Computed values

- IrNiSn4 (No. 123), (1 0 1) face, 7.2 Å film: BEEF-vdW (remark: doubtful) electronic density of states near the Fermi level (within about 0.2 eV) 0.416 states/eV per atom
- Fr3LuF6 (No. 87): PBEsol lattice constant a 6.869 Å, length of lattice vector c 10.10 Å
- Pd5Au2Zn2 (No. 12), (0 0 1) face, 11.3 Å film: r2SCAN+SOC electronic density of states near the Fermi level (within about 0.2 eV) 0.541 states/eV per atom
- Sr2PtNiO6 (R-3), neutral Pt-on-Ni antisite, 40-atom cell, from the pure elements: r2SCAN energy of formation 0.75 eV
- YIr3Al2 (No. 191): LDA electronic density of states near the Fermi level (within about 0.4 eV) 0.607 states/eV per atom
- B19 TiAu (Pmma), (100) surface, 18.4 Å film: HSE06 electronic density of states near the Fermi level (within about 0.2 eV) 0.519 states/eV per atom, degree of spin polarisation around E_F -3.17 %, maximum spin magnetic moment on a single atom 1.314 μ_B
- Rh4Cu (I4/m), (110) surface, 8.4 Å film: HSE06 work function Φ 4.59 eV
- iron monosilicide, film with its surfaces parallel to the (110) planes, about 14 Å thick, with Mn for the outermost Fe: PBEsol+SOC computed band gap 0.00 eV
- Mo3InS3 (No. 176), neutral Mo-on-In antisite defect (Mo(In)), 28-atom cell: PBEsol net μ_spin per cell 5 μ_B, maximum spin magnetic moment on a single atom 2.503 μ_B
- ordered GaSe0.5S0.5 (No. 44): r2SCAN computed E_g^dir 1.757 eV
- Sc2RuSn (No. 123): MACE-MPA-0 (machine-learned potential) C44 42.11 GPa, Poisson's ratio (Voigt–Reuss–Hill average) 0.293, longitudinal sound velocity v_l (polycrystalline) 4.405 km s⁻¹, aggregate shear-wave velocity V_S 2.383 km s⁻¹, Debye temperature from elastic constants 292.9 K
- Mg3Y3PtPd2 (No. 189): PET-OMat-S (machine-learned potential) atomic volume 21.8 Å³ per atom
- MgZn2-type CeOs2, (10-10) face, 4.6 Å film: r2SCAN computed band gap 0.00 eV; vs experimental value: bulk CeOs2 (C14 (MgZn2 type), P63/mmc): band gap 0 eV (a metal, no gap)
- BaCa2Zn11 (No. 71): HSE06 computed band gap 0.00 eV
- PdFe5Pt (No. 8): EAM (force field) arithmetic mean of the Voigt and Reuss shear moduli 78.21 GPa, Young's modulus (Voigt–Reuss–Hill average) 208.4 GPa, frequency of the highest optical mode at Γ in the computed cell 312.0 1/cm, Poisson's ratio (Voigt–Reuss–Hill average) 0.333, longitudinal sound velocity v_l (polycrystalline) 5.196 km s⁻¹, aggregate shear-wave velocity V_S 2.603 km s⁻¹
- Cs4Pd2TeSe3 (No. 6): HSE06 computed band gap 1.88 eV
- VFe2Ni (No. 123), neutral H interstitial defect (H(i)), 32-atom cell, from the pure elements: PBEsol (remark: doubtful) energy of formation -0.26 eV
- Pd2AuZn6 (P-62m): r2SCAN lattice constant a 7.402 Å, length of lattice vector c 2.792 Å
- Zr2WCrMo2 (No. 12): PET-OMat-S (machine-learned potential) compression modulus 187 GPa
- ZrRhZnIn (No. 216), neutral Zn-on-In antisite defect (Zn(In)), 32-atom cell: r2SCAN+SOC electronic density of states near the Fermi level (within about 0.4 eV) 0.440 states/eV per atom
- Mg2La3Ga9 (No. 12), neutral La-on-Ga antisite defect (La(Ga)) (12-fold site), 28-atom cell: optPBE-vdW electronic density of states near the Fermi level (within about 0.4 eV) 0.469 states/eV per atom
- Mg2HgZnS4 (No. 121), (1 0 0) face, 11.3 Å film: r2SCAN ionization energy 6.12 eV
- GST124 (No. 160), Ru dopant on a Sb site (Ru(Sb)) (site 2 of 2), 1 in 8: MGGAC (remark: doubtful) net μ_spin per cell 0.338 μ_B, maximum spin magnetic moment on a single atom 0.058 μ_B
- HfTaAu (P4/nmm): PET-OMAD-S (machine-learned potential) arithmetic mean of the Voigt and Reuss shear moduli 57.46 GPa, Young's modulus (Voigt–Reuss–Hill average) 153.4 GPa, C11 193.7 GPa, C12 129.3 GPa, C13 131.3 GPa, C33 228.9 GPa
- Ru6Ta5MoNi4 (No. 42): HSE06 electronic density of states near the Fermi level (within about 0.4 eV) 0.703 states/eV per atom
- BaPdO3 (No. 12), (0 1 0) face, 5.6 Å film: HSE06 E_surf 0.68 J/m^2
- Hg2ZnTe3 (No. 156), (11-20) face, 9.0 Å film: HSE12s computed E_g^dir 1.655 eV
- Mg3Cd2HgS6 (No. 156), Li dopant on a Hg site (Li(Hg)), 1 in 4: PBEsol (remark: doubtful: the moment doesn't fit the electron count, so bands are partly filled on this k-mesh) net μ_spin per cell 0.555 μ_B, maximum spin magnetic moment on a single atom 0.089 μ_B
- ZrNiCuSi2 (No. 119), (1 0 0) face, 5.6 Å film: SevenNet-l3i5 (machine-learned potential) E_surf 1.73 J/m^2
- ordered TiIn0.5Ga0.5 (No. 123), (1 1 0) face, 6.1 Å film: r2SCAN work function Φ 4.17 eV
- Mg2Au4AgAl (No. 166): HSEsol computed band gap 0.00 eV
- Mg2MnRh3 (No. 123), neutral Mg vacancy (V(Mg)), 24-atom cell: PBEsol electronic density of states near the Fermi level (within about 0.4 eV) 0.875 states/eV per atom, degree of spin polarisation around E_F -1.26 %, net μ_spin per cell 0.169 μ_B, maximum spin magnetic moment on a single atom 3.342 μ_B